DFT results

With ωB97M-V//ωB97X-D3(BJ), we obtain for the electron-induced gas-phase heterolytic cleavage of GaH2(NiPr2) to GaH2⁻ and NiPr2⁺ with rearrangement of the cation (remark: not checked against measurements) a thermochemical threshold at 0 K of 7.27 eV. Calculations on the SnCl(OH)⁺ + OH + 2e⁻ channel in electron ionization of gas-phase SnCl(OH)2 with r2SCAN-D4//ωB97X-D3(BJ) (remark: not checked against measurements) yield a thermochemical threshold at 0 K of 11.48 eV. With ωB97M-V//ωB97X-D3(BJ), we obtain for the electron-attachment-induced fragmentation of vapor-phase WH5 into WH4⁻ and neutral H (remark: not checked against measurements) a thermochemical threshold at 0 K of 1.32 eV. Calculations on the gas-phase dissociative ionization e⁻ + SiH(NMe2)3 → Si(NMe2)3 + H⁺ + 2 e⁻ with B2GP-PLYP-D3(BJ)//ωB97X-D3(BJ) (remark: not checked against measurements) yield a thermochemical threshold at 0 K of 17.50 eV. With r2SCAN-D4//ωB97X-D3(BJ), we obtain for Cl⁻ formation from gaseous HfH2Cl2 by electron-induced ion-pair dissociation, leaving HfH2Cl⁺ (remark: not checked against measurements) a thermochemical threshold at 0 K of 9.43 eV. With PBE0-D3(BJ)//ωB97X-D3(BJ), we obtain for dissociative electron ionisation of an isolated AlH(OH2) molecule into Al(OH2)⁺, atomic hydrogen and 2 outgoing electrons (remark: not checked against measurements; a structure keeps a stray imaginary mode) a thermochemical threshold at 0 K of 8.11 eV. Calculations on the gas-phase dissociative ionization e⁻ + SiI(OMe)3 → SiI(OMe)2⁺ + OCH3 + 2 e⁻ with PBE0-D3(BJ)//ωB97X-D3(BJ) (remark: not checked against measurements) yield a thermochemical threshold at 0 K of 11.43 eV. Calculations on the gas-phase dissociative electron attachment e⁻ + NHEt → NEt⁻ + H (parent molecule: ethylaminyl radical) with B2GP-PLYP-D3(BJ)//ωB97X-D3(BJ) (remark: not checked against measurements) yield a thermochemical threshold at 0 K of 3.36 eV. With B2GP-PLYP-D3(BJ)//ωB97X-D3(BJ), we obtain for the gas-phase dissociative electron attachment e⁻ + HfCl4(OH2) → HfCl3(OH2) + Cl⁻ (remark: not checked against measurements) a thermochemical threshold at 0 K of 1.68 eV. With ωB97M-V//ωB97X-D3(BJ), we obtain for the gas-phase dissociative electron attachment e⁻ + SnMe(OH) → SnMe + OH⁻ (remark: not checked against measurements) a thermochemical threshold at 0 K of 2.21 eV. With B2GP-PLYP-D3(BJ)//ωB97X-D3(BJ), we obtain for the gas-phase dissociative electron attachment e⁻ + InH3(PMe3) → InH2(PMe3) + H⁻ (remark: not checked against measurements) a thermochemical threshold at 0 K of 2.54 eV. Calculations on the gas-phase dissociative electron attachment e⁻ + CoMe(CO) → Co(CO) + CH3⁻ with r2SCAN-D4//ωB97X-D3(BJ) (remark: not checked against measurements) yield a thermochemical threshold at 0 K of 2.75 eV. With B2GP-PLYP-D3(BJ)//ωB97X-D3(BJ), we obtain for electron-impact dissociative attachment of SiH3(NC4H8) gas forming SiH2(NC4H8) and H⁻ (ligand: pyrrolidino) (remark: not checked against measurements) a thermochemical threshold at 0 K of 3.17 eV. Calculations on the gas-phase dissociative electron attachment e⁻ + NiF(dmamp) → Ni(dmamp) + F⁻ (dmamp: 1-dimethylamino-2-methyl-2-propoxo) with r2SCAN-D4//ωB97X-D3(BJ) (remark: not checked against measurements) yield a thermochemical threshold at 0 K of 2.23 eV. With CCSD(T)//ωB97X-D3(BJ), we obtain for electron-impact dissociative attachment of SiH2(NH2)2 gas forming SiH(NH2)2 and H⁻ (remark: not checked against measurements) a thermochemical threshold at 0 K of 3.26 eV. Calculations on the electron-attachment-induced fragmentation of vapor-phase RhF2(OH) into RhF(OH)⁻ and neutral F with ωB97M-V//ωB97X-D3(BJ) (remark: not checked against measurements) yield a thermochemical threshold at 0 K of 0.64 eV. Calculations on O⁻ formation from gaseous HCOCl by electron-induced ion-pair dissociation, leaving CHCl⁺ with PBE0-D3(BJ)//ωB97X-D3(BJ) (remark: not checked against measurements) yield a thermochemical threshold at 0 K of 15.46 eV. With PBE0-D3(BJ)//ωB97X-D3(BJ), we obtain for dissociative ionization of gaseous VBr3 into VBr2 + Br⁺ + 2 e⁻ by electron impact (remark: not checked against measurements) a thermochemical threshold at 0 K of 14.61 eV. Calculations on the gas-phase dissociative ionization e⁻ + GaMe2I → GaMe2 + I⁺ + 2 e⁻ with ωB97M-V//ωB97X-D3(BJ) (remark: not checked against measurements) yield a thermochemical threshold at 0 K of 13.68 eV. With PBE0-D3(BJ)//ωB97X-D3(BJ), we obtain for the gas-phase dissociative ionization e⁻ + ZrF3(OH) → ZrF2(OH)⁺ + F + 2 e⁻ (remark: not checked against measurements) a thermochemical threshold at 0 K of 13.90 eV. Calculations on the gas-phase dissociative ionization e⁻ + WCpH → WH + Cp⁺ + 2 e⁻ with PBE0-D3(BJ)//ωB97X-D3(BJ) (remark: not checked against measurements) yield a thermochemical threshold at 0 K of 12.23 eV. Calculations on the gas-phase dissociative ionization e⁻ + SiCpF → SiF⁺ + Cp + 2 e⁻ with r2SCAN-D4//ωB97X-D3(BJ) (remark: not checked against measurements) yield a thermochemical threshold at 0 K of 10.77 eV. With CCSD(T)//ωB97X-D3(BJ), we obtain for the reaction Rh(O2CH)2(g) + e⁻ → Rh(O2CH)⁺(g) + O2CH⁻(g) + e⁻ (remark: not checked against measurements) a thermochemical threshold at 0 K of 8.95 eV. With CCSD(T)//ωB97X-D3(BJ), we obtain for the gas-phase dissociative electron attachment e⁻ + NH2I → NHI⁻ (as loosely held pieces) + H (remark: not checked against measurements; a ground state's spin is unsure) a thermochemical threshold at 0 K of 2.41 eV.